r2SCAN+rVV10 run on LiY(BH4)4 (lithium yttrium borohydride) in #111 (remark: has imaginary modes) finished: most imaginary phonon frequency = -124 cm-1, highest phonon frequency = 2590 cm-1